First-principles data

1. Co1 Mn2 O6 [C2/m]: rVV10 (remark: not the ground state) formation energy from the elements -1.52 eV/atom
2. Au4 Sc1 V1 [P4/mmm]: DFT (PBEsol) formation energy from the elements -0.44 eV/atom
3. Ca1 La1 P1 Te1 [R3m]: mBEEF (remark: doubtful: it includes the strain energy of another functional's geometry) formation energy from the elements -1.75 eV/atom
4. Ni1 Si1 Zr1 [P4/nmm]: PET-OMat-S (machine-learned potential) formation energy from the elements -0.86 eV/atom